Simulation summary

formula & space group & method & remark & enthalpy of formation [eV atom⁻¹] \\
\hline
ruthenium silicide (Ru$_{2}$Si$_{3}$) & I4/mmm, no. 139 & LDA & - & -0.4 \\
tantalum zirconium titanium nitride (TaZr$_{2}$TiN$_{4}$) & Pmm2, no. 25 & vdW-DF2 & doubtful: it includes the strain energy of another functional's geometry & -1.6 \\
intermetallic Mg$_{3}$RuNi$_{2}$In$_{3}$ & P$\bar{6}$2m, no. 189 & HSE06 & - & -0.1 \\
magnesium cadmium zinc oxide (MgCdZn$_{2}$O$_{4}$) & Cmmm, no. 65 & vdW-DF2 & - & -1.9 \\
intermetallic TiMo$_{5}$ & Cmmm, no. 65 & RPA@r2SCAN & - & -0.1 \\
intermetallic HfV$_{2}$Ga$_{4}$ & I4/mmm, no. 139 & SevenNet-l3i5 (machine-learned potential) & - & -0.3 \\
lithium barium calcium antimonide (Li$_{2}$BaCaSb$_{2}$) & P$\bar{3}$m1, no. 164 & r²SCAN & doubtful: it includes the strain energy of another functional's geometry & -1.1 \\
intermetallic Pt$_{2}$AgGa & I4/mmm, no. 139 & LDA & doubtful: it includes the strain energy of another functional's geometry & -0.3 \\